Calculations on Mg7PdC4 in Fd-3m, #227 (far pair) with r²SCAN yield a shortest Pd···Pd pair distance d_min of 4.686 angstrom. Calculations on Ti11PdIr4 in Immm (close pair) with r²SCAN yield a shortest Pd···Pd pair distance d_min of 2.635 angstrom. Calculations on Sc2PdPt8Bi in I4/mmm, #139 (far pair) with r²SCAN yield a shortest Pd···Pd pair distance d_min of 5.655 angstrom.